formula  system  method  remark  total Bader charge of the atoms that came from the gas (at the transition state) [e]  total Bader charge of the atoms that came from the gas (with the products adsorbed) [e]
amorphous SiO2 with a surface OH density of 4.1 nm⁻²  etch step (*O)2SiF2 + CH2F2(g) → (*O)SiF3 + *OCH2F (CH2F2 breaking the Si-O back bond; once the site has reacted with 1 HF), Si site with initial bond lengths Si-F 1.57, 1.58 Å and Si-O 1.60, 1.61 Å, breaking the 1.61 Å bond, 1.45 nm² cell  r2SCAN+rVV10  one patch of a glass that a learned potential made; one site of one small amorphous model; the surface is metastable, as it has a lower form; charges from the smooth valence density  -0.07  -0.25